First-principles data

1. CsSe₂O₆ in Fd3̄m: MACE-MPA-0 (machine-learned potential) minimum optical phonon frequency ω_min at the Γ point (imaginary modes negative) -216.8 cm-1
2. LaKSTe in R3m: DFT-PBE minimum optical phonon frequency ω_min at the Γ point (imaginary modes negative) 83.17 cm-1
3. AlCu in P4/mmm: DFT-PBE minimum optical phonon frequency ω_min at the Γ point (imaginary modes negative) 213.6 cm-1
4. CdMgH₃F in Amm2: PET-MAD-S 1.6 (machine-learned potential) minimum optical phonon frequency ω_min at the Γ point (imaginary modes negative) 93.04 cm-1
5. CoCrO3 in R32: PET-OMat-S (machine-learned potential) minimum optical phonon frequency ω_min at the Γ point (imaginary modes negative) 243.8 cm-1
6. Mg4STe3 in P-4m2: DFT-PBE minimum optical phonon frequency ω_min at the Γ point (imaginary modes negative) 45.98 cm-1, direction-averaged optical dielectric constant 5.285, static refractive index n(0) averaged over directions 2.299, birefringence (ne − no) 0.017
7. perovskite KMgF3 in Pm-3m: DFT-r2SCAN minimum optical phonon frequency ω_min at the Γ point (imaginary modes negative) 158.8 cm-1, direction-averaged optical dielectric constant 2.026, static refractive index n(0) averaged over directions 1.423, birefringence (ne − no) 0.000 [experiment: electronic permittivity = 2.04 (cubic perovskite), refractive index = 1.404 (at 632.8 nm)]
8. TaTiC₂ in Pmmn, uniaxial strain ε = +1.6% along [100]: MACE-MPA-0 (machine-learned potential) minimum optical phonon frequency ω_min at the Γ point (imaginary modes negative) 116.9 cm-1
9. InGaP2 in P3m1, -3% biaxial strain in the (0001) plane: MACE-MPA-0+D3(BJ) (machine-learned potential) minimum optical phonon frequency ω_min at the Γ point (imaginary modes negative) 41.76 cm-1
10. TiPdN₂ in P6₃/mmc: SevenNet-l3i5 (machine-learned potential) (remark: doubtful: it relaxed to a cell whose proportions differ from the given one's by over 8%) minimum optical phonon frequency ω_min at the Γ point (imaginary modes negative) -161.2 cm-1
11. CoIrRuW in Pmmm, uniaxial strain ε = +1.5% along [100]: optB88-vdW minimum optical phonon frequency ω_min at the Γ point (imaginary modes negative) 85.59 cm-1
12. GeSSe in P3m1: PET-MAD-S 1.6+D3(BJ) (machine-learned potential) minimum optical phonon frequency ω_min at the Γ point (imaginary modes negative) 138.2 cm-1
13. wurtzite SiGe in P6₃mc, (0001) in-plane biaxial strain of +3.6%, no out-of-plane cell relaxation: MACE-MPA-0 (machine-learned potential) minimum optical phonon frequency ω_min at the Γ point (imaginary modes negative) 89.58 cm-1
14. ZrSSe, sheet: PET-OMAD-S (machine-learned potential) minimum optical phonon frequency ω_min at the Γ point (imaginary modes negative) 114.4 cm-1
15. Al₂CuIr in P4/mmm: DFT-PBE minimum optical phonon frequency ω_min at the Γ point (imaginary modes negative) 97.88 cm-1
16. Al₄P₂AsSb in Cm: DFT-r2SCAN minimum optical phonon frequency ω_min at the Γ point (imaginary modes negative) 73.58 cm-1